SiH3(NMe2) adsorbed on hydroxylated monoclinic HfO2(-111), with 2.3 terminal OH and 2.3 bridging OH per nm² (coverage 0.76 × 10¹⁴ cm⁻², molecular state) was studied in r2SCAN+rVV10, where its shortest N_ads–Hf_surf bond distance equals 2.50 Å, its shortest H_ads–Hf_surf bond distance equals 2.08 Å, its shortest Si_ads–O_surf bond distance equals 1.80 Å, its largest Δr(Si–H) upon adsorption equals 0.242 Å, its largest Δr(Si–N) upon adsorption equals 0.146 Å and its largest Δr(C–N) upon adsorption equals 0.033 Å. Within rev-vdW-DF2, NH3 adsorbed on Si-terminated HfSi(210) (axes b < c < a) is found to have a smallest bond length between N of the adsorbate and Hf of the surface of 2.37 Å and a N–H bond length in the adsorbate of 1.02 Å.